First-principles data

## Ba3FeTa2O9 (space group C2/m)
r2SCAN+U results
calculated least direct gap: 2.17 eV
calculated band gap with spin-orbit coupling: 1.91 eV